At the r2SCAN level, Zr4NiIn (P4/mcc) (under 6 GPa) shows an optical reflectivity at a wavelength of 589 nm of 56.46 %, an extinction coefficient at 589 nm of 3.276, an index of refraction at 193 nm of 1.625 and an extinction coefficient at 193 nm of 1.920.

According to PBEsol, Sr2FeZnO6 (Fm-3m) (at 9 GPa) has an optical reflectivity at a wavelength of 589 nm of 36.52 %, an index of refraction at 589 nm of 3.195, an extinction coefficient at 589 nm of 1.592, an index of refraction at 193 nm of 1.576 and an extinction coefficient at 193 nm of 0.266.

At the r2SCAN level, ordered In0.5AlGa0.5AsBi (Cm) shows an optical reflectivity at a wavelength of 589 nm of 40.78 %, an index of refraction at 589 nm of 4.278, an extinction coefficient at 589 nm of 1.019, an index of refraction at 193 nm of 1.034 and an extinction coefficient at 193 nm of 2.372.

According to PBEsol, Hf3In2 (R-3m) has an optical reflectivity at a wavelength of 589 nm of 50.96 %, an index of refraction at 589 nm of 3.488, an extinction coefficient at 589 nm of 2.882, an index of refraction at 193 nm of 1.311 and an extinction coefficient at 193 nm of 2.247.

At the r2SCAN level, PdPt3Ga8 (Pm-3m) shows an optical reflectivity at a wavelength of 589 nm of 73.17 %, an extinction coefficient at 589 nm of 2.970 and an extinction coefficient at 193 nm of 1.542.

According to r2SCAN, Ta4Fe5Ge (P4/mmm) has an optical reflectivity at a wavelength of 589 nm of 53.18 %, an index of refraction at 589 nm of 3.793, an extinction coefficient at 589 nm of 3.071, an index of refraction at 193 nm of 1.410 and an extinction coefficient at 193 nm of 2.775.

At the PBEsol level, TaMoN (P4/nmm) (uniaxially strained by +2% along [001], zero transverse strain) shows an optical reflectivity at a wavelength of 589 nm of 46.76 %, an index of refraction at 589 nm of 3.415, an extinction coefficient at 589 nm of 2.483, an index of refraction at 193 nm of 1.411 and an extinction coefficient at 193 nm of 2.253.

According to HSE06, KNiO6I (P312) (uniaxial strain ε = +2.4% along [0001]) (remark: doubtful: two programs disagree under PBEsol) has an optical reflectivity at a wavelength of 589 nm of 12.86 %, an extinction coefficient at 589 nm of 0.000 and an index of refraction at 193 nm of 1.510.

At the optPBE-vdW level, ordered SnS0.5Se1.25Te0.25 (P3m1) shows an optical reflectivity at a wavelength of 589 nm of 35.62 %, an index of refraction at 589 nm of 3.317, an extinction coefficient at 589 nm of 1.404, an index of refraction at 193 nm of 1.149 and an extinction coefficient at 193 nm of 2.308.

According to PBEsol, In6P3AsSb2 (P3m1) has an optical reflectivity at a wavelength of 589 nm of 39.68 %, an index of refraction at 589 nm of 3.884, an extinction coefficient at 589 nm of 1.379, an index of refraction at 193 nm of 0.889 and an extinction coefficient at 193 nm of 2.246.

According to PBEsol, MoIr (Pmma) (lattice parameters set to NbIr values) has an optical reflectivity at a wavelength of 589 nm of 62.06 % and an index of refraction at 193 nm of 0.945.

At the MS-PBEl level, Nb2Ni5Pd5 (Pmmm) shows an optical reflectivity at a wavelength of 589 nm of 62.77 %, an index of refraction at 589 nm of 4.256, an extinction coefficient at 589 nm of 4.255, an index of refraction at 193 nm of 1.034 and an extinction coefficient at 193 nm of 2.060.

According to r2SCAN+rVV10, La2Ir3RhGe4 (P-4m2) has an optical reflectivity at a wavelength of 589 nm of 50.57 %, an index of refraction at 589 nm of 2.580, an extinction coefficient at 589 nm of 2.839, an index of refraction at 193 nm of 2.150 and an extinction coefficient at 193 nm of 1.936.

At the HSE06+BSE level, SnSeO5 (C2/c) (under 6 GPa) shows an optical reflectivity at a wavelength of 589 nm of 10.20 % and an index of refraction at 589 nm of 1.939.

At the PBEsol level, Nb (Im-3m) (+1.6% equibiaxial strain in (110)) shows an optical reflectivity at a wavelength of 589 nm of 56.40 %, an extinction coefficient at 589 nm of 3.380, an index of refraction at 193 nm of 0.735 and an extinction coefficient at 193 nm of 2.721. As measured, unstrained Nb (Im-3m) has a refractive index of 2.83 (at 632.8 nm).

According to rev-vdW-DF2, In3B3N4As2 (Amm2) (lattice parameters set to Ga3B3N4As2 values) (remark: doubtful: the result may have an error that comes from the set-up or the analysis) has an optical reflectivity at a wavelength of 589 nm of 18.40 %, an index of refraction at 589 nm of 2.422 and an extinction coefficient at 589 nm of 0.403.

According to HSE06+BSE, cubic Si3N4 has an optical reflectivity at a wavelength of 589 nm of 15.32 % and an index of refraction at 589 nm of 2.286. In the lab, Si3N4 (amorphous) shows a refractive index of 2.02 (at 633 nm).

According to LDA, Mg3YTe4 (Cmmm) has an optical reflectivity at a wavelength of 589 nm of 26.24 %, an index of refraction at 589 nm of 3.072, an extinction coefficient at 589 nm of 0.281, an index of refraction at 193 nm of 1.168 and an extinction coefficient at 193 nm of 2.358.

At the PBEsol level, Nb3Co2NiSi3 (P3m1) (uniaxial strain ε = +1% along [0001]) shows an optical reflectivity at a wavelength of 589 nm of 53.58 %, an index of refraction at 589 nm of 4.884, an extinction coefficient at 589 nm of 2.732, an index of refraction at 193 nm of 1.452 and an extinction coefficient at 193 nm of 2.624.

According to MS1, Hf3In (P63/mmc) has an optical reflectivity at a wavelength of 589 nm of 52.10 %, an index of refraction at 589 nm of 2.947, an extinction coefficient at 589 nm of 3.005, an index of refraction at 193 nm of 1.589 and an extinction coefficient at 193 nm of 2.108.

According to r2SCAN+D4, SiSe2 (P-3m1) has an optical reflectivity at a wavelength of 589 nm of 30.10 %, an index of refraction at 589 nm of 3.398, an extinction coefficient at 589 nm of 0.320, an index of refraction at 193 nm of 2.448 and an extinction coefficient at 193 nm of 2.702.

According to PBEsol, Cu5AgP (P4/mmm) ([110], [001] shear strain component = +4.5%) has an optical reflectivity at a wavelength of 589 nm of 62.44 %, an index of refraction at 589 nm of 2.033, an extinction coefficient at 589 nm of 3.528, an index of refraction at 193 nm of 1.208 and an extinction coefficient at 193 nm of 1.679.

According to r2SCAN, ordered Au2Te0.5Se2.5 (I4/m) (lattice parameters set to Ag4TeSe5 values) has an optical reflectivity at a wavelength of 589 nm of 77.28 %, an index of refraction at 589 nm of 1.762, an extinction coefficient at 589 nm of 4.836, an index of refraction at 193 nm of 0.742 and an extinction coefficient at 193 nm of 1.527.

At the r2SCAN level, Ba2YZrO6 (C2/m) (+0.75% equibiaxial strain in (010)) shows an optical reflectivity at a wavelength of 589 nm of 5.945 %, an index of refraction at 589 nm of 1.642, an extinction coefficient at 589 nm of 0.053, an index of refraction at 193 nm of 2.637 and an extinction coefficient at 193 nm of 0.887.

At the HSE06+BSE level, cubic BN shows an optical reflectivity at a wavelength of 589 nm of 14.76 %, an index of refraction at 589 nm of 2.248, an index of refraction at 193 nm of 2.583 and an extinction coefficient at 193 nm of 0.000. As measured, it has a refractive index of 2.1 (zinc blende, 300 K, infrared).

According to MS1, Hf6CrSn2 (P-62m) has an optical reflectivity at a wavelength of 589 nm of 52.10 %, an index of refraction at 589 nm of 3.404, an extinction coefficient at 589 nm of 3.005, an index of refraction at 193 nm of 1.765 and an extinction coefficient at 193 nm of 2.160.

At the MN12-L level, Cr4NiGaC2 (P-6m2) shows an optical reflectivity at a wavelength of 589 nm of 59.59 %, an index of refraction at 589 nm of 3.472, an extinction coefficient at 589 nm of 3.791, an index of refraction at 193 nm of 2.119 and an extinction coefficient at 193 nm of 2.873.

At the rev-vdW-DF2 level, W2MoS2Se2Te2 (P3m1) (under biaxial strain of +3% in the (0001) plane, other dimensions fixed) shows an optical reflectivity at a wavelength of 589 nm of 41.79 %, an index of refraction at 589 nm of 4.335, an extinction coefficient at 589 nm of 1.153, an index of refraction at 193 nm of 1.771 and an extinction coefficient at 193 nm of 2.006.

According to PBEsol, TiPdGe (Pnma) (-1% equibiaxial strain in (100)) has an optical reflectivity at a wavelength of 589 nm of 54.92 %, an index of refraction at 589 nm of 3.334, an extinction coefficient at 589 nm of 3.286, an index of refraction at 193 nm of 1.585 and an extinction coefficient at 193 nm of 2.042.

At the G0W0+BSE level, Ge2SiN4 (I-42d) (uniaxially strained by +2% along [001], zero transverse strain) shows an optical reflectivity at a wavelength of 589 nm of 14.71 % and an index of refraction at 589 nm of 2.245.

At the r2SCAN level, Pb3SnSe3Te (Amm2) (-2% equibiaxial strain in (001)) shows an optical reflectivity at a wavelength of 589 nm of 57.52 %, an index of refraction at 589 nm of 5.886, an extinction coefficient at 589 nm of 2.829, an index of refraction at 193 nm of 0.915 and an extinction coefficient at 193 nm of 1.411.

According to rMS-RPBEl, VCr2 (P21/m) has an optical reflectivity at a wavelength of 589 nm of 61.28 %, an index of refraction at 589 nm of 3.986, an extinction coefficient at 589 nm of 4.039, an index of refraction at 193 nm of 0.680 and an extinction coefficient at 193 nm of 2.441.